DFT results

Task: estimate the MS2 result for titanium dioxide (space group P4$_1$2$_1$2, No. 92) (at a pressure of 4.5 GPa) (remark: doubtful: it includes the strain energy of another functional's geometry).
Answer: enthalpy relative to the Fd-3m structure -196.3 meV/atom